Calculated properties

Compound; System; Functional; Remark; Initial-state O 1s core-level shift (CLS) from the mean O binding energy in the defect-free film [eV]; Initial-state O 1s core-level binding energy shift relative to the same atom in the defect-free structure [eV]
a-InGaZnO4 (cooling rate 3 K/ps); "O atom (bonded to 1 Ga and 2 Zn; to 1 In, 1 Ga and 2 Zn without the defect; 3.84 Å from the defect) at interstitial H (charge -1; as a hydroxyl; nearest metals Ga at 2.3 Å, Ga at 2.5 Å, In at 2.7 Å, In at 2.9 Å and Ga at 2.9 Å)"; r2SCAN; "not checked against measurements; a learned potential made the glass; it may ionize in a larger cell; metals trap two of the electrons, and in HSE06 such forms are almost never as stable as charge +1; includes a lasting rearrangement of the glass; without the cell's charged background, about 0.2 eV higher per unit of positive charge; with the core hole its sign may differ"; -0.33; -0.60